DFT results

| formula | space group | system | method | result |
|---|---|---|---|---|
| SnNiF₆ | R3̄, no. 148 | indium incorporated on the tin sublattice, 1 out of 4 | DFT-HSE06 | calculated widest DOS gap near the Fermi level E_F 4.196 eV; calculated ε(lowest unoccupied) − ε(highest occupied) 0.000 eV; total spin moment m_s of the cell 9 Bohr magnetons; maximum local spin moment 2.006 Bohr magnetons |
| Ca₂KRbSb₂ | P4mm, no. 99 | - | DFT-PBEsol | calculated widest DOS gap near the Fermi level E_F 1.521 eV; calculated ε(lowest unoccupied) − ε(highest occupied) 1.521 eV |